{"compound": "SiC (silicon carbide)", "space_group": "P6_3mc, No. 186", "system": "substitutional Zr on the Si site at the (5,3) triple Shockley stacking fault on the (0001) plane, polytype 4H, Zhdanov sequence running towards the Si face, q = 0, referenced to its cubic (k) site in the bulk", "method": "HSE06 on r2SCAN geometries (VASP)", "remark": "not checked against measurements", "E_site (cubic stacking, 0.9 Å from the fault midplane toward the anion face) [eV]": 0.215, "relative energy of the site with local hexagonal stacking 1.6 Å from the fault midplane on the cation-face side [eV]": 0.241, "site energy at 4.1 Å from the fault center toward the cation face (cubic stacking) [eV]": 0.014}
{"compound": "Ge", "space_group": "P63/mmc", "system": "Ti on Ge's site at the I3 (T2) stacking fault on (0001), charge 0, relative to its site in the bulk", "method": "HSE06 on r2SCAN geometries (VASP)", "remark": "not checked against measurements", "E_seg (hexagonal stacking, 1.2 Å from the fault midplane) [eV]": 0.081, "relative energy of the site with local cubic stacking at a distance of 2.1 Å from the middle of the fault [eV]": 0.113, "E_seg (hexagonal stacking, 5.3 Å from the fault midplane) [eV]": 0.065}